Computed values

compound	case	theory	remark	result
Cl/Ge(100)-(2×1) (two Cl per dimer, one on each atom)	one impact of a neutral 50 eV Ar atom, incidence angle 0° from the normal, aiming point displaced 0.1 Å from the centre of the widest gap between the outermost atoms, closest approach of the incident line 0.09 Å to Ge 2.6 Å down and 1.91 Å to Ge 4.0 Å down from the top, substrate temperature 0 K, depths taken below the uppermost host atom, with negative values above it	r2SCAN molecular dynamics	one trajectory, not a mean	slab kinetic energy at 0.8 fs 0.00 eV; slab kinetic energy at 5 fs 0.00 eV; slab kinetic energy at 9.2 fs 0.00 eV; slab kinetic energy at 13.4 fs 0.01 eV; slab kinetic energy at 17.6 fs 0.04 eV; slab kinetic energy at 21.9 fs 0.07 eV
slab of Si0.5Ge0.5(100)-(2×1) with one Cl at each end of every surface dimer	one impact of a neutral 15 eV Ar atom, perpendicular incidence, target point 0.1 Å from the highest Si, line 0.64 Å from Cl lying 1.9 Å above the top and 0.10 Å from Si lying at the top, substrate at 0 K, depth zero at the host's highest atom and negative above it	r2SCAN molecular dynamics	one trajectory, not a mean	slab kinetic energy at 60 fs 9.59 eV; slab kinetic energy at 98.3 fs 5.87 eV; slab kinetic energy at 182.3 fs 3.62 eV; slab kinetic energy at 266.3 fs 4.86 eV; slab kinetic energy at 350.3 fs 5.31 eV; slab kinetic energy at 434.3 fs 3.75 eV
(0001) surface of α-quartz SiO2 bearing 9.7 geminal silanols per nm²	one impact of a neutral 25 eV Ar atom, incident along the normal, aimed at a point 0.1 Å from the highest Si atom, on a line that passes 1.36 Å from O at the top and 1.42 Å from O 0.2 Å below the top, slab at 0 K, depths below the host's highest atom, negative above it	r2SCAN molecular dynamics	the total energy wasn't well conserved; one trajectory, not a mean	slab kinetic energy at 1.2 fs 0.00 eV; slab kinetic energy at 7.1 fs 0.00 eV; slab kinetic energy at 13 fs 0.05 eV; slab kinetic energy at 20.4 fs 2.00 eV; slab kinetic energy at 27.6 fs 9.15 eV; slab kinetic energy at 32.1 fs 12.72 eV
non-crystalline Al2O3 with F, in reconstructed form	one impact of a neutral 15 eV Ar atom, perpendicular impact 0.1 Å from the topmost atom (F), trajectory 0.07 Å from F at +1.3 Å relative to the top and 0.98 Å from Al at the top, substrate T = 0 K, depth referenced to the highest host atom, negative values above it	r2SCAN molecular dynamics	the total energy wasn't well conserved; one trajectory, not a mean; a learned potential made the glass	slab kinetic energy at 105.2 fs 5.43 eV; slab kinetic energy at 147.1 fs 6.58 eV; slab kinetic energy at 188.8 fs 5.25 eV; slab kinetic energy at 229.9 fs 5.18 eV; slab kinetic energy at 313.9 fs 4.93 eV; slab kinetic energy at 355.9 fs 4.42 eV
Mo(110), with half a layer of O in threefold hollows (2×1)	one impact of a neutral 15 eV Ar atom, incident along the normal, on a line that passes 0.97 Å from Mo 0.1 Å below the top and 1.70 Å from Mo at the top, slab at 0 K, depths below the host's highest atom, negative above it	r2SCAN molecular dynamics	one trajectory, not a mean	slab kinetic energy at 1.3 fs 0.00 eV; slab kinetic energy at 8.9 fs 0.00 eV; slab kinetic energy at 16.6 fs 0.00 eV; slab kinetic energy at 24.4 fs 0.02 eV; slab kinetic energy at 33 fs 0.44 eV; slab kinetic energy at 37.4 fs 1.85 eV
pristine TiN(100)	one impact of a neutral 50 eV Ar atom, incident at 75° from the normal, on a line that passes 1.63 Å from N at the top and 1.45 Å from Ti 0.2 Å below the top, slab at 0 K, depths below the host's highest atom, negative above it	r2SCAN molecular dynamics	one trajectory, not a mean	slab kinetic energy at 152 fs 1.61 eV; slab kinetic energy at 193.5 fs 1.23 eV
monolayer WS2	one impact of a neutral 25 eV Ar atom, 0° off normal, aimed 0.1 Å from the center of the most open top-layer hollow, initial line of flight 1.73 and 1.87 Å from two top S atoms, T_sub = 0 K, depth w.r.t. the uppermost host atom (+ below, − above)	r2SCAN molecular dynamics	one trajectory, not a mean	slab kinetic energy at 80.7 fs 4.67 eV; slab kinetic energy at 164.4 fs 7.44 eV; slab kinetic energy at 195.8 fs 6.69 eV; slab kinetic energy at 204.8 fs 6.20 eV; slab kinetic energy at 222.1 fs 7.95 eV; slab kinetic energy at 265.1 fs 6.18 eV
hydroxylated monoclinic HfO2(-111), with 2.3 terminal OH, 2.3 bridging OH and 2.3 H2O per nm²	one impact of a neutral 25 eV Ar atom, incident along the normal, aimed at a point 0.1 Å from the highest Hf atom, on a line that passes 1.78 Å from O 1.0 Å below the top and 0.10 Å from Hf 2.1 Å below the top, slab at 0 K, depths below the host's highest atom, negative above it	r2SCAN molecular dynamics	the total energy wasn't well conserved; one trajectory, not a mean	slab kinetic energy at 39.8 fs 11.66 eV; slab kinetic energy at 48.8 fs 11.05 eV; slab kinetic energy at 57.8 fs 10.01 eV; slab kinetic energy at 66.8 fs 9.10 eV; slab kinetic energy at 107.3 fs 4.58 eV; slab kinetic energy at 512.3 fs 4.84 eV